Calculated properties

1. monoclinic HfO2, copper–yttrium defect pair (Cu_i–Y_Hf), charge +1, spin 1/2, about C1 symmetry, nucleus: O with 1 Cu at 1.91 Å and 3 Hf at 2.13 to 2.19 Å, 1.91 Å from the atom with the most spin: DD-PBE0 on HSE06 geometries isotropic ¹⁷O hyperfine constant A_iso -32.4 MHz, uniaxial hyperfine constant b of the oxygen-17 nucleus (A∥ = a + 2b) -17.2 MHz, ¹⁷O CQ -3.24 MHz, integrated spin magnetization in the atom's Voronoi volume 0.094 electrons
2. corundum (Al2O3), aluminum-site cadmium (Cd_Al), charge 0, spin 1/2, about C1 symmetry, nucleus: O with 3 Al at 1.87 to 2.01 Å and 1 Cd at 2.18 Å, with the most spin: r²SCAN on HSE06 geometries (remark: in a test radical the isotropic part was over 25% off the all-electron value) isotropic ¹⁷O hyperfine constant A_iso -48.0 MHz, uniaxial hyperfine constant b of the oxygen-17 nucleus (A∥ = a + 2b) -42.4 MHz